DFT results

Q: What does HSE06 give for ScInSe<sub>2</sub> (R3m)?
A: The theoretical energy band gap is 0.51 eV.

Q: What does r²SCAN+D3(BJ) give for a sheet of SnZnSe<sub>2</sub> (P6<sub>3</sub>mc) (layer count 1)?
A: The ΔE<sub>f</sub> is -0.43 eV atom⁻¹.

Q: What does r²SCAN give for the (110) surface of VRhNiZn (P4mm) (5.7 Å film)?
A: The surface energy per unit area is 2.19 J/m².

Task: estimate the r²SCAN result for a neutral Se vacancy (site 3 of 8) in Ta2Sn3S2Se8 (P3m1) (45-atom cell) (remark: doubtful: the cells may differ in a second way, such as a distortion that only some of them made, so their differences needn't come from the stated change).
Answer: average DOS within approximately ±0.4 eV of the Fermi level 0.216 states/eV per atom

Task: estimate the SevenNet-l3i5 (machine-learned potential) result for a (110)-oriented Ti<sub>2</sub>Co surface (I4/mmm) (10.4 Å thin film).
Answer: surface energy per unit area 1.57 J/m²

Task: estimate the MACE-MPA-0 (machine-learned potential) result for a (10-10)-oriented CdGa<sub>2</sub>HfO<sub>6</sub> surface (P-3m1) (11.9 Å thin film).
Answer: surface energy per unit area 0.30 J/m²

Q: What does r²SCAN-L give for a substitutional Hf impurity at the Ti site (Hf<sub>Ti</sub>) in ZrTiPd (I4mm) (1 of 9 replaced) (remark: doubtful: it includes the strain energy of another functional's geometry)?
A: The substitution energy E<sub>sub</sub> is -0.10 eV.

Q: What does r²SCAN+D3(BJ)-ATM+SOC give for a neutral La vacancy (V<sub>La</sub>) in ordered LaZn<sub>2</sub>Sn<sub>0.5</sub>Ge<sub>1.5</sub> (P-4m2) (supercell size: 30 atoms, reference: pure elements) (remark: doubtful: it includes the strain energy of another functional's geometry)?
A: The ΔE<sub>f</sub> is 2.71 eV.

Q: What does mBEEF give for the (100) surface of TaNiP (Pnma) (12.1 Å film)?
A: The vacuum work function is 5.08 eV.

Task: estimate the r²SCAN result for a neutral S vacancy (V<sub>S</sub>) (site 4 of 5) in a sheet of NbW<sub>2</sub>S<sub>5</sub>Te (supercell size: 27 atoms, reference: pure elements).
Answer: ΔE<sub>f</sub> 3.01 eV

Q: What does r²SCAN give for Hf<sub>8</sub>Co<sub>4</sub>CuRh<sub>3</sub> (I4/mmm)?
A: The calculated density is 12.85 g/cm^3, the mean NN distance is 2.759 Å, the unit-cell edge length a is 6.429 Å, the unit cell dimension c is 12.73 Å, the mean bond length at the Rh site for 14-fold coordination is 2.973 Å and the mean bond length at the Cu site for 14-fold coordination is 2.967 Å.

Q: What does HSE06 give for a (001) film of Sc<sub>2</sub>NiAl<sub>4</sub>Si<sub>2</sub> (~9 Å thick, indexed on the ordered crystal's axes, outermost Sc replaced by Lu)?
A: The theoretical energy band gap is 0.00 eV.

Q: What does HSE06 give for the (010) surface of Al6PAs5 (Cm) (6.0 Å film)?
A: The theoretical min. direct gap is 0.990 eV.

Task: estimate the PBEsol result for a neutral N vacancy (next to 6 Zr) in HfZr2V2N5 (R-3m) (40-atom cell).
Answer: average DOS within approximately ±0.4 eV of the Fermi level 0.477 states/eV per atom, DOS spin polarization near E<sub>F</sub> -1.07 %, total magnetic moment per cell 0.959 Bohr magnetons and maximum atom-resolved spin moment 1.024 Bohr magnetons

Task: estimate the HSE06 result for VTa<sub>3</sub>NbC<sub>5</sub> (R3m).
Answer: average DOS within approximately ±0.4 eV of the Fermi level 0.306 states/eV per atom

Task: estimate the HSE06 result for a substitutional Cd impurity at the Cu site (Cd<sub>Cu</sub>) in LaCuS<sub>2</sub> (P2<sub>1</sub>/c) (doped with 25% cadmium).
Answer: theoretical largest gap near E<sub>F</sub> 1.272 eV and theoretical energy gap between occupied and unoccupied states 0.000 eV